Computed values

Within B2GP-PLYP-D3(BJ)//ωB97X-D3(BJ), dissociative electron capture by gaseous HfCl₃(NH₃) to give HfCl₂(NH₃)⁻ and atomic chlorine (remark: not checked against measurements; spin-contaminated) is found to have a thermochemical threshold Eth(0 K) of 4.80 eV.
Within CCSD(T)//ωB97X-D3(BJ), dissociative electron capture by gaseous CO(OH)₂ to give HOCO₂⁻ and atomic hydrogen (parent molecule: carbonic acid) (remark: not checked against measurements) is found to have a thermochemical threshold Eth(0 K) of 1.01 eV.
the gas-phase dissociative electron attachment e⁻ + CCl → C⁻ + Cl was studied in CCSD(T)//ωB97X-D3(BJ) (remark: not checked against measurements), where its thermochemical threshold Eth(0 K) equals 2.83 eV.
the gas-phase dissociative electron attachment e⁻ + AsH2(OSiMe3) → AsH2 + OSiMe3⁻ was studied in PBE0-D3(BJ)//ωB97X-D3(BJ) (remark: not checked against measurements), where its thermochemical threshold Eth(0 K) equals 0.56 eV.
electron-impact dissociative attachment of SO(OH)₂ gas forming SO₂(OH) and H⁻ (parent molecule: sulfurous acid) was studied in ωB97M-V//ωB97X-D3(BJ) (remark: not checked against measurements), where its thermochemical threshold Eth(0 K) equals 3.05 eV.
the gas-phase dissociative electron attachment e⁻ + SnMe2(NH2)2 → SnMe(NH2)2⁻ + CH3 was studied in ωB97M-V//ωB97X-D3(BJ) (remark: not checked against measurements), where its thermochemical threshold Eth(0 K) equals 1.04 eV.
the gas-phase electron-impact dissociative ionization Ti(O)H₂ + e⁻ → O⁺ + TiH₂ + 2e⁻ was studied in PBE0-D3(BJ)//ωB97X-D3(BJ) (remark: not checked against measurements), where its thermochemical threshold Eth(0 K) equals 20.54 eV.
the gas-phase ion-pair formation e⁻ + HfEt → Hf⁺ + C2H5⁻ + e⁻ was studied in CCSD(T)//ωB97X-D3(BJ) (remark: not checked against measurements; an atom's spin-orbit lowering may be too small), where its thermochemical threshold Eth(0 K) equals 9.40 eV.
Within r2SCAN-D4//ωB97X-D3(BJ), the gas-phase dissociative electron attachment e⁻ + GaMe3(PMe3) → GaMe3⁻ + PMe3 (remark: not checked against measurements) is found to have a thermochemical threshold Eth(0 K) of 0.86 eV.
Within B2GP-PLYP-D3(BJ)//ωB97X-D3(BJ), the gas-phase ion-pair formation e⁻ + AlMe(OH) → Al(OH)⁺ + CH3⁻ + e⁻ (remark: not checked against measurements) is found to have a thermochemical threshold Eth(0 K) of 10.30 eV.
Within r2SCAN-D4//ωB97X-D3(BJ), the gas-phase ion-pair dissociation e⁻ + ZrHCl₃ → ZrHCl₂⁺ + Cl⁻ + e⁻ (remark: not checked against measurements) is found to have a thermochemical threshold Eth(0 K) of 9.15 eV.
the gas-phase dissociative electron attachment e⁻ + Si(iPr)F3 → SiF3⁻ + iPr was studied in ωB97M-V//ωB97X-D3(BJ) (remark: not checked against measurements), where its thermochemical threshold Eth(0 K) equals 1.52 eV.
the gas-phase dissociative electron attachment e⁻ + SiF3(OCH2CF3) → SiF2(OCH2CF3)⁻ + F was studied in B2GP-PLYP-D3(BJ)//ωB97X-D3(BJ) (remark: not checked against measurements), where its thermochemical threshold Eth(0 K) equals 4.50 eV.
the gas-phase dissociative ionization e⁻ + LaCl2(NEtMe) → LaCl2 + NEtMe⁺ (rearranged) + 2 e⁻ was studied in r2SCAN-D4//ωB97X-D3(BJ) (remark: not checked against measurements), where its thermochemical threshold Eth(0 K) equals 8.91 eV.
the gas-phase dissociative ionization e⁻ + NMe3 → NMe2 + CH3⁺ + 2 e⁻ (parent molecule: trimethylamine) was studied in CCSD(T)//ωB97X-D3(BJ), where its thermochemical threshold Eth(0 K) equals 13.11 eV.
the gas-phase ion-pair formation e⁻ + InH2(OEt) → InH(OEt)⁺ + H⁻ + e⁻ was studied in r2SCAN-D4//ωB97X-D3(BJ) (remark: not checked against measurements), where its thermochemical threshold Eth(0 K) equals 8.98 eV.
Within ωB97M-V//ωB97X-D3(BJ), the gas-phase dissociative electron attachment e⁻ + AlCl2(NHtBu) → AlCl2⁻ + NHtBu (remark: not checked against measurements) is found to have a thermochemical threshold Eth(0 K) of 1.93 eV.
dissociative ionization of gaseous GaCl₂(OCH₂CF₃) by electron impact to give GaCl₂, rearranged OCH₂CF₃⁺ and 2 outgoing electrons was studied in r2SCAN-D4//ωB97X-D3(BJ) (remark: not checked against measurements), where its thermochemical threshold Eth(0 K) equals 11.51 eV.
the gas-phase dissociative electron attachment e⁻ + ScCl3(SMe2) → ScCl2(SMe2) + Cl⁻ was studied in PBE0-D3(BJ)//ωB97X-D3(BJ) (remark: not checked against measurements), where its thermochemical threshold Eth(0 K) equals 1.77 eV.
the gas-phase dissociative ionization e⁻ + Fe(CO)4(CNMe) → Fe(CO)4⁺ + CNMe + 2 e⁻ (CNMe: methyl isocyanide) was studied in ωB97M-V//ωB97X-D3(BJ) (remark: far from the other functionals; the double hybrid and the other functionals disagree; a ground state's spin is unsure), where its thermochemical threshold Eth(0 K) equals 8.53 eV.
Within PBE0-D3(BJ)//ωB97X-D3(BJ), electron-impact cracking of InCl₂(NSi₂H₆) gas to InCl₂⁺ + NSi₂H₆ + 2e⁻ (remark: not checked against measurements) is found to have a thermochemical threshold Eth(0 K) of 11.19 eV.
Within ωB97M-V//ωB97X-D3(BJ), the gas-phase dissociative ionization e⁻ + AlH2(NEt2) → AlH(NEt2)⁺ + H + 2 e⁻ (remark: not checked against measurements) is found to have a thermochemical threshold Eth(0 K) of 9.64 eV.
Within ωB97M-V//ωB97X-D3(BJ), the gas-phase ion-pair formation e⁻ + TaCl5(OH2) → TaCl4(OH2)⁺ + Cl⁻ + e⁻ (remark: not checked against measurements) is found to have a thermochemical threshold Eth(0 K) of 6.90 eV.
Within ωB97M-V//ωB97X-D3(BJ), the gas-phase ion-pair formation e⁻ + norbornadiene → C7H7⁺ (SMILES C1=CC2C=C[C]1C2) + H⁻ + e⁻ (parent molecule: bicyclo[2.2.1]hepta-2,5-diene) (remark: not checked against measurements) is found to have a thermochemical threshold Eth(0 K) of 11.07 eV.
the gas-phase dissociative ionization e⁻ + AlMeEt → AlMe⁺ + C2H5 + 2 e⁻ was studied in PBE0-D3(BJ)//ωB97X-D3(BJ) (remark: not checked against measurements), where its thermochemical threshold Eth(0 K) equals 9.36 eV.
the gas-phase ion-pair formation e⁻ + Si(GeH3)F3 → Si(GeH3)F2⁺ + F⁻ + e⁻ was studied in CCSD(T)//ωB97X-D3(BJ) (remark: not checked against measurements), where its thermochemical threshold Eth(0 K) equals 10.95 eV.
the gas-phase dissociative electron attachment e⁻ + AlH3(NH3) → AlH3⁻ + NH3 was studied in CCSD(T)//ωB97X-D3(BJ) (remark: not checked against measurements), where its thermochemical threshold Eth(0 K) equals 0.76 eV.
Within r2SCAN-D4//ωB97X-D3(BJ), the gas-phase dissociative ionization e⁻ + Ru(allyl)Br(CO) → Ru(allyl)Br + CO⁺ + 2 e⁻ (remark: not checked against measurements) is found to have a thermochemical threshold Eth(0 K) of 16.20 eV.
the gas-phase ion-pair formation e⁻ + AlCpCl → AlCl⁺ + Cp⁻ + e⁻ was studied in ωB97M-V//ωB97X-D3(BJ) (remark: not checked against measurements), where its thermochemical threshold Eth(0 K) equals 8.96 eV.
the gas-phase dissociative ionization e⁻ + [CuI]2 → CuI⁺ + CuI + 2 e⁻ was studied in PBE0-D3(BJ)//ωB97X-D3(BJ) (remark: not checked against measurements; includes a large, rough spin-orbit shift), where its thermochemical threshold Eth(0 K) equals 11.19 eV.
electron-impact cracking of GaH(OH)₂ gas to GaH(OH)⁺ + OH + 2e⁻ was studied in r2SCAN-D4//ωB97X-D3(BJ) (remark: not checked against measurements), where its thermochemical threshold Eth(0 K) equals 11.72 eV.
electron attachment to an isolated PH(NH₂) molecule with dissociation into neutral PH and the NH₂⁻ anion was studied in B2GP-PLYP-D3(BJ)//ωB97X-D3(BJ) (remark: not checked against measurements; a structure keeps a stray imaginary mode), where its thermochemical threshold Eth(0 K) equals 2.60 eV.